Simulation summary

DFT (r2SCAN) gives the N_P–O_P complex in zinc-blende InP (F-43m, no. 216) (net charge -1, C1 with pseudo-Cs symmetry) a mean bond length d_O–In from the defect O to its 3 nearest In atoms (64-atom host supercell, 1×1×1 k-mesh) of 2.182 Å, a mean bond length d_N–In from the defect N to its 3 nearest In atoms (64-atom host supercell, 1×1×1 k-mesh) of 2.213 Å and a net μ_spin of 0 μ_B.